harmonic transition-state theory on optB88-vdW//rev-vdW-DF2 predicts that the reaction BH* → B* + H* on Mo(321) (remark: the same calculation in rev-vdW-DF2 missed its lab check on barriers) has a log10(k<sub>1</sub>/s⁻¹), forward step, T = 200 °C of 9.1, a log10(k<sub>1</sub>/s⁻¹), forward step, T = 300 °C of 9.8, a log10(k<sub>1</sub>/s⁻¹), forward step, T = 400 °C of 10.3 and a log10 of the reverse rate constant in s⁻¹ at 300 °C, per site at unit coverages of 9.3.
harmonic transition-state theory on r2SCAN+rVV10//rev-vdW-DF2 gives the reaction Ru(C6H6)(chd)* + O* → Ru(cyclo[CH2CHCHCHCHCH])(C6H6)* + OH* on Ru(0001) precovered with 5.0 O per nm² (1.59 nm² cell, chd: 1,3-cyclohexadiene) (remark: the same calculation in rev-vdW-DF2 missed its lab check on clean surfaces' barriers; may be too fast, as any rise to the separated fragments isn't counted) a common logarithm of the rate constant of the forward reaction in s⁻¹ per site, at 200 °C and unit coverages of -6.6, a common logarithm of the rate constant of the forward reaction in s⁻¹ per site, at 300 °C and unit coverages of -3.1 and a common logarithm of the rate constant of the forward reaction in s⁻¹ per site, at 400 °C and unit coverages of -0.6.